Computed values

| crystal | space group | case | method | remark | result | measured |
|---|---|---|---|---|---|---|
| tetragonal Ti2Si | I4/mcm | - | HSE12s | - | density of electronic states g(E) within roughly 0.2 eV on either side of the Fermi level 0.355 states/eV per atom | - |
| monoclinic In2Sb2S3Te3 | Pm | - | HSE06+D3(BJ) | - | calculated bandgap 0.0 eV | - |
| rhombohedral Cu3Na2KP2 | R-3m | - | PBE0 | - | calculated maximum bandgap in the neighbourhood of the Fermi energy 1.995 eV; calculated gap between the highest occupied and lowest unoccupied levels 1.995 eV | - |
| Sr8MgIn2 | Immm | Al substituting for In, 1 in 6 | HSE06 | doubtful: it includes the strain energy of another functional's geometry | substitution energy 0.8 eV | - |
| Nb3O2N | P4/mmm | - | GGA-PBEsol | - | density of electronic states g(E) within roughly 0.4 eV on either side of the Fermi level 0.248 states/eV per atom; formation energy referenced to the Pm-3m phases of NbO and NbN -101.7 meV atom⁻¹ | - |
| orthorhombic Mg2SrO3 | Immm | (100) surface, 10.0 Å thick | r2SCAN+D3(BJ)-ATM | - | surface energy per unit area 1.6 J/m^2 | - |
| cubic NiMg3O4 | Pm-3m | Fe substituting for Ni (FeNi), 1-in-8 replacement | PBEsol+DMFT | - | largest screened d-shell local moment in the paramagnetic phase 3.817 μB; largest equal-time local magnetic moment of any d shell 3.839 μB | - |
| orthorhombic silver thioarsenate (Ag3AsS4) | Pmn21 | Zn substituting for As (ZnAs), 1-in-4 replacement | LDA | doubtful: it includes the strain energy of another functional's geometry | substitution energy 0.3 eV | - |
| Pd13Al9 | P-3m1 | Co substituting for Pd (site 1 of 4), 1 in 26 | SCAN+rVV10 | - | density of electronic states g(E) within roughly 0.4 eV on either side of the Fermi level 0.359 states/eV per atom; spin polarization around the Fermi energy -19.15 %; total magnetic moment per cell 2.192 μB; largest local magnetic moment (spin contribution) 2.139 μB | - |
| cubic manganese (Mn) | I-43m | substitutional vanadium atom (site 1 of 4), 1-in-29 replacement | PBEsol+DMFT | - | largest screened d-shell local moment in the paramagnetic phase 1.188 μB; largest equal-time local magnetic moment of any d shell 2.370 μB | - |
| AgSnBi | R-3m | - | LDA | - | density of electronic states g(E) within roughly 0.2 eV on either side of the Fermi level 0.292 states/eV per atom | - |
| Cd6S2Se3Te | Pm | neutral S-on-Se antisite (site 3 of 3), 24-atom cell | r²SCAN | - | average outward displacement of the defect's nearest neighbors -0.077 angstrom; maximum host-atom displacement 0.097 angstrom | - |
| orthorhombic Cu3SbS4 | Pmn21 | Bi substituting for Sb (BiSb), 1-in-4 replacement | LDA | doubtful: it includes the strain energy of another functional's geometry | substitution energy 0.0 eV | - |
| monoclinic Fr5Br2I3 | C2/m | (110) surface, 15.2 Å thick | r²SCAN | - | calculated Eg^dir 3.833 eV | - |
| orthorhombic InCuAu3 | Pmmn | (001) surface, 15.6 Å thick | HSE06 | - | calculated bandgap 0.0 eV | - |
| rhombohedral BiNa2Cs | R-3m | - | HSE06 | - | calculated maximum bandgap in the neighbourhood of the Fermi energy 0.350 eV; calculated gap between the highest occupied and lowest unoccupied levels 0.350 eV | - |
| tetragonal AlMnSi | P4/nmm | (001) surface, 11.4 Å thick | optB86b-vdW+SOC | - | workfunction 4.8 eV | - |
| monoclinic Zr2Hf2S5Te3 | Pm | - | PET-MAD-S 1.6 (machine-learned potential) | doubtful: it includes the strain energy of another functional's geometry | ΔHf -1.5 eV atom⁻¹ | - |
| hexagonal SnCa3 | P63/m | (10-10) surface, 12.4 Å thick | HSEsol | - | calculated bandgap 0.0 eV | - |
| tetragonal PtCoIr2 | P4mm | Pd substituting for Co (PdCo), 1-in-8 replacement | AM05 | doubtful: it includes the strain energy of another functional's geometry | substitution energy 0.3 eV | - |
| tetragonal InMnTa2 | P4/mmm | - | r²SCAN | - | V/N 17 A^3/atom | - |
| MgAg2SiSSe3 | Cm | - | r2SCAN+SOC | - | me* 0.19 m_e | - |
| karrooite (magnesium dititanate) | - | Pb substituting for Ti (PbTi), 1-in-12 replacement | HSE06 | - | calculated maximum bandgap in the neighbourhood of the Fermi energy 4.328 eV; calculated gap between the highest occupied and lowest unoccupied levels 4.328 eV | undoped MgTi2O5 (Cmcm): band gap 3.6 eV (298 K) |
| orthorhombic lanthanum tantalate (LaTaO4) | Cmc21 | Nb substituting for La (NbLa), 1-in-4 replacement | B3PW91 | - | calculated maximum bandgap in the neighbourhood of the Fermi energy 3.671 eV; calculated gap between the highest occupied and lowest unoccupied levels 0.000 eV; total magnetic moment per cell 1.999 μB; largest local magnetic moment (spin contribution) 1.019 μB | - |